Calculations on orthorhombic aluminum arsenate (AlAsO4) [C2221] (-3% (001) biaxial strain, out-of-plane dimension fixed) with DFT-HSE06 yield a mean nearest-neighbour distance of 1.687 angstrom, a min. O–1NN distance of 1.675 angstrom and a maximum first-shell O–neighbour separation r_max of 1.747 angstrom.
Calculations on Ni2W2Si3Ge [P4mm] (+1.5% shear strain between [100] and [001]) with DFT-r2SCAN yield a mean nearest-neighbour distance of 2.519 angstrom, a min. Si–1NN distance of 2.450 angstrom and a maximum first-shell Si–neighbour separation r_max of 3.041 angstrom.
With DFT-r2SCAN, we obtain for orthorhombic PbSiGe2 [Pmm2] (with the lattice vectors of SnSiGe2) a mean nearest-neighbour distance of 2.476 angstrom and a mean distance between the lead site and the 4 closest atoms of 2.624 angstrom.
With DFT-r2SCAN, we obtain for monoclinic Ga3B2As4Sb [Cm] (with the lattice vectors of In3B2As4Sb) a mean nearest-neighbour distance of 2.330 angstrom and a mean distance between the gallium site and the 4 closest atoms of 2.562 angstrom.